Simulation summary

Q: What does r2SCAN+rVV10 give for U₂BiSb [R3̄m, no. 166]?
A: The mean atomic volume is 31.8 Å3/atom.